Computed values

With ωB97M-V//r2SCAN+rVV10, we obtain for the reaction O-H* + GeCl4 → O-GeCl3* + HCl on amorphous HfO$_{2}$ with 6.7 OH/nm² (1.19 nm² of surface per supercell) (remark: not checked against measurements; one patch of a glass that a learned potential made) an energy of the adsorbed products relative to the separated reactants of -0.87 eV, a reaction energy from the separated reactants to the separated products of -0.51 eV and a gaseous product desorption energy of 0.36 eV.